DFT results

DFT-HSE06 run on InGaAs2 in P3m1 finished: calculated direct gap Eg,dir = 0.437 eV [observed: Ga0.5In0.5As (alloy, F-43m): band gap 0.72 eV (polycrystal, 300 K, direct, n = 5e16 to 2.5e18 cm-3, photoconductivity)]